Simulation summary

We ran PBEsol ΔSCF on r2SCAN+rVV10 geometries on an I atom (bonded to Si, and to 2 Ni of the surface) of intact adsorbed SiI4 on pristine NiSi(010) in the Pnma setting with b as the smallest lattice parameter (coverage 0.89 per nm²) (remark: not checked against measurements; the thin slab distorts; the surface is metastable, as it has a lower form; partly dissociated, with a bond stretched by over 18%; at best metastable, as a reacted form is lower) and found that its I 3d5/2 BE shift (after adding the work function of the surface without adsorbates, reference: I attached to Si in SiI4 vapor) is -2.26 eV.
We ran HSE06 ΔSCF on r2SCAN+rVV10 geometries on an I atom (bonded to Si; accepting an H bond from N) of intact adsorbed SiH2I2 on (NH2 + H)/Si(100)-(2×1) (one pair per dimer, all NH2 on one side of the row) (coverage 0.85 per nm²) (remark: not checked against measurements; at best metastable, as a reacted form is lower) and found that its I 3d5/2 binding energy shift relative to I bonded to Si in gas-phase SiH2I2 is -3.60 eV.
When an I atom (in I3Si; bonded to Si, and to Hf of the surface; one of 2 alike) of reacted SiI4 (split into I3Si (on Hf and O) and I (on Hf)) on bare monoclinic-phase HfO2 (-111) substrate (coverage 0.76 per nm²) is calculated with r2SCAN ΔSCF on r2SCAN+rVV10 geometries (remark: not checked against measurements; other products may be lower), the I 3d5/2 binding energy shift relative to I bonded to Si in gas-phase SiI4 is -0.55 eV, the I 3d5/2 binding-energy shift excluding final-state relaxation, relative to I bound to Si in gaseous SiI4 is 0.44 eV and the final-state term of ΔBE(I 3d5/2) vs. gas-phase SiI4 (reference I bonded to Si) is -0.99 eV.
We ran HSE06 ΔSCF on r2SCAN+rVV10 geometries on an I atom (bonded to Si, and to Zr of the surface) of intact adsorbed SiH2I2 on bare monoclinic-phase ZrO2 (-111) substrate (coverage 0.75 per nm²) (remark: not checked against measurements; partly dissociated, with a bond stretched by over 18%; at best metastable, as a reacted form is lower) and found that its I 3d5/2 binding energy shift relative to I bonded to Si in gas-phase SiH2I2 is -1.56 eV.
We ran r2SCAN ΔSCF on r2SCAN+rVV10 geometries on an I atom (in I3Sn; bonded to Sn) of the adsorbed product of the step O-H* + SnI4 → O-SnI3* + HI on hydroxylated (0001) surface of wurtzite ZnO with 5.6 bridging OH groups per nm² (coverage 0.92 per nm²) (remark: not checked against measurements; the slab has an unscreened polarization field; the product may have lower forms; less sure, as electrons probably drifted into a level that the hole pulls down) and found that its I 3d5/2 binding energy shift relative to I bonded to Sn in gas-phase SnI4 is -3.01 eV and its final-state term of ΔBE(I 3d5/2) vs. gas-phase SnI4 (reference I bonded to Sn) is -1.29 eV.
When an I atom (bonded to 2 Ga of the surface) of reacted SiH2I2 (split into SiH2 (on O) and 2 × I (on Ga)) on clean (010) surface of β-Ga2O3 (coverage 0.73 per nm²) is calculated with r2SCAN ΔSCF on r2SCAN+rVV10 geometries (remark: not checked against measurements; the surface is metastable, as it has a lower form; other products may be lower), the I 3d5/2 binding energy shift relative to I bonded to Si in gas-phase SiH2I2 is -0.48 eV, the I 3d5/2 binding-energy shift excluding final-state relaxation, relative to I bound to Si in gaseous SiH2I2 is 0.96 eV and the final-state term of ΔBE(I 3d5/2) vs. gas-phase SiH2I2 (reference I bonded to Si) is -1.44 eV.
When an I atom (bonded to 3 Cu of the surface; one of 3 alike) of reacted GaI3 (split into GaI (on Cu) and 2 × I (on Cu)) on bare Cu(111) (coverage 1.14 per nm²) is calculated with PBEsol ΔSCF on r2SCAN+rVV10 geometries (remark: not checked against measurements; other products may be lower), the I 3d5/2 BE shift (after adding the work function of the surface without adsorbates, reference: I attached to Ga in GaI3 vapor) is -2.15 eV.
When an I atom (bonded to 3 Ir of the surface) of reacted TiI4 (split into I3Ti (on Ir and O) and I (on Ir)) on Ir(111), with a quarter layer of O in fcc hollows (2×2) (coverage 0.98 per nm²) is calculated with RPBE ΔSCF on r2SCAN+rVV10 geometries (remark: not checked against measurements; other products may be lower), the core-level I 3d5/2 binding-energy shift (relative to I bonded to Ti in gaseous titanium tetraiodide, after adding the adsorbate-free surface's work function) is -0.82 eV.